Simulation summary

Formula; Symmetry; System; Method; Remark; Result
extra Co atom in amorphous fluorosilicate glass (SiOF) with 7% F; -; q = 0 e, averaged over the simulation cells; r2SCAN; the glass is a bond-switching model; "atoms-in-molecules charge of Co in the pre-migration state 0.81 e; total magnetization at the starting point of the migration path 2.3 μ_B; shortest interatomic distance to Co in the initial state of migration 1.81 Å; distortion energy of the amorphous matrix in the initial state of migration 6.02 eV"
NbC; Fm-3m; Co_i migration; r2SCAN; -; "QTAIM (Bader) net atomic charge of Co at the saddle point -0.07 e; Co magnetic moment at the saddle point 0.0 μ_B; relaxation volume at the saddle point 16.3 Å^3; nearest cobalt-carbon distance at the transition state 1.81 Å; nearest cobalt-niobium distance at the transition state 2.01 Å"